Simulation summary

TaVRh (Amm2)
functional: r2SCAN
plasma frequency: 2.28 eV
rms Fermi velocity: 1.78 ×10⁵ m/s
resistivity times mean free path: 18.8 ×10⁻¹⁶ Ω m²
lowest plasma frequency: 2.21 eV
highest plasma frequency: 2.33 eV
resistivity times mean free path along best axis: 17.4 ×10⁻¹⁶ Ω m²